DFT results

At the DFT (PBEsol) level, Hf2ZrTiO8 (Pm) (-3.6% uniaxial strain along [001], other dimensions held) shows a m_e* of 2.45 m₀.
At the DFT (PBE) level, 10H-ZnS (-0.8% (0001) biaxial strain) shows a m_e* of 0.17 m₀. Experiment gives unstrained ZnS (phase not stated) an electron mass of 0.28 m_e (at Γ).
At the DFT-LDA level, ilmenite-type MgGeO3 (+1.5% strain along the [11-20] axis, no transverse cell relaxation) shows a m_e* of 0.34 m₀.
At the PBEsol+D3 level, Ba2BiSbO6 (Fm-3m) (+1.2% biaxial strain in the (001) plane) shows a m_e* of 0.29 m₀.
At the DFT (PBEsol) level, pseudocubic CdIn2Se4 (+0.5% (001) biaxial strain) shows a m_e* of 0.11 m₀. Measurements on unstrained CdIn2Se4 (α, P-42m) find an electron mass of 0.15 m_e (300 K, thermoelectric power).
At the PBE+D3(BJ) level, B2NP (P-6m2) (at 4 GPa) shows a m_e* of 0.09 m₀.
According to PBE+D3(BJ), rhombohedral GeC (R-3m) (1.5 GPa) has a m_e* of 0.26 m₀.
At the optB88-vdW level, rhombohedral SnGeSTe (R3m) shows a m_e* of 0.27 m₀.
At the DFT (PBEsol) level, monoclinic ordered InSe0.25S0.75 (Pm) ([001]–[010] shear strain: +2.4%) (remark: doubtful: the k-points may have missed a band edge, or a crossing of bands) shows a m_e* of 0.31 m₀.
At the vdW-DF-cx level, trigonal Sc2Ge2Se5 (P-3m1) shows a m_e* of 0.26 m₀.
According to optB88-vdW, rhombohedral LiAlS2 (R3m) (lattice parameters set to LiGaS2 values) has a m_e* of 0.26 m₀.
At the DFT (PBEsol) level, rhombohedral ordered Hg0.2Zn0.8S (R3m) shows a m_e* of 0.12 m₀.
At the PBE+D3(BJ) level, hexagonal WS2 (P63/mmc) (+2.4% [11-20] uniaxial strain) (remark: doubtful) shows a m_e* of 0.54 m₀.
According to r2SCAN+D3(BJ), orthorhombic MgSnO2 (Imma) (-3.6% [010] uniaxial strain) (remark: doubtful) has a m_e* of 1.04 m₀.
At the DFT-LDA level, orthorhombic ordered Sn0.5Ge0.5S (Pmn21) ([001]–[010] shear strain: +4.5%) (remark: doubtful: the k-points may have missed a band edge, or a crossing of bands) shows a m_e* of 0.29 m₀.
According to GFN1-xTB (tight binding), AlB5N6 (P-62m) (+3% uniaxial strain along [1-100]) (remark: doubtful: the result may have an error that comes from the set-up or the analysis) has a m_e* of 1.54 m₀.
According to DFT (PBE), SiC (P3m1) has a m_e* of 0.34 m₀. When SiC (α, P63mc) is measured, the electron mass is 0.6 m_e (averaged effective mass).
According to DFT (PBEsol), tetragonal MgAg2GeTe4 (I-4) (remark: doubtful: the gap is so narrow that the bands may be inverted) has a m_e* of 0.04 m₀.
At the vdW-DF-cx level, tetragonal Na2Zn2CSe (P4mm) (-2.4% [001] uniaxial strain) shows a m_e* of 0.12 m₀.
According to r2SCAN+rVV10, alpha-quartz SiO2 (P3121) (-1.5% equibiaxial strain in (0001), other strain components zero) has a m_e* of 0.48 m₀. In experiments on SiO2 (amorphous), the electron mass is 0.5 m_e (film, tunnelling effective mass, thermally grown thin oxide, Fowler-Nordheim tunnelling).
At the LAK level, monoclinic K2BaGeO4 (C2) (lattice parameters set to K2PbGeO4 values) shows a m_e* of 0.42 m₀.
At the DFT (PBEsol) level, Pb3ZrTi2O9 (Cmmm) (at 4 GPa) shows a m_e* of 0.67 m₀.
At the rSCAN level, trigonal Al6P5As (P3m1) (2 GPa) shows a m_e* of 0.32 m₀.
At the DFT (PBE) level, an atomically thin sheet of SiPS3 (remark: doubtful) shows a m_e* of 1.21 m₀.